| Crystal | Space group | System | Method | Remark | Result |
|---|---|---|---|---|---|
| structurally amorphous Ir36Ta24N40 | - | melt-quenched | PBEsol | some light atoms bonded to each other; its elements have begun to separate, so it may depend on the cell's size; not fully relaxed; a learned potential made the glass | shortest distance from Ta to the nearest Ta 2.89 Å; shortest distance from Ta to the nearest Ir 2.53 Å; shortest distance from Ta to the nearest N 1.85 Å; shortest distance from Ir to the nearest Ir 2.43 Å; shortest distance from Ir to the nearest N 1.88 Å; shortest distance from N to the nearest N 1.12 Å |
| structurally amorphous Ru36Ta24N40 | - | melt-quenched | PBEsol | its elements have begun to separate, so it may depend on the cell's size; a learned potential made the glass | shortest distance from Ta to the nearest Ta 2.88 Å; shortest distance from Ta to the nearest Ru 2.39 Å; shortest distance from Ta to the nearest N 1.92 Å; shortest distance from Ru to the nearest Ru 2.33 Å; shortest distance from Ru to the nearest N 1.86 Å; shortest distance from N to the nearest N 2.47 Å |
| Al3Sc | Pm-3m, no. 221 | tantalum atoms randomly occupying scandium lattice sites, 12.0 per 100 lattice sites, or 48% of the Sc sites | PBEsol | - | shortest distance from Ta to the nearest Ta 3.95 Å; shortest distance from Ta to the nearest Sc 3.95 Å; shortest distance from Ta to the nearest Al 2.76 Å; shortest distance from Sc to the nearest Sc 3.98 Å; shortest distance from Sc to the nearest Al 2.82 Å; shortest distance from Al to the nearest Al 2.75 Å |
| structurally amorphous Ru36Ta24C40 | - | melt-quenched | PBEsol | some light atoms bonded to each other; a learned potential made the glass | shortest distance from Ta to the nearest Ta 2.79 Å; shortest distance from Ta to the nearest Ru 2.44 Å; shortest distance from Ta to the nearest C 2.05 Å; shortest distance from Ru to the nearest Ru 2.53 Å; shortest distance from Ru to the nearest C 1.91 Å; shortest distance from C to the nearest C 1.38 Å |